Calculated properties

- Fe6CoPt in P4/mmm: r2SCAN Co-projected spin moment magnitude from a calculation with spin-orbit coupling 1.98 μB, Pt-projected spin moment magnitude from a calculation with spin-orbit coupling 0.58 μB, total spin magnetic moment with spin-orbit coupling 19.18 μB per formula unit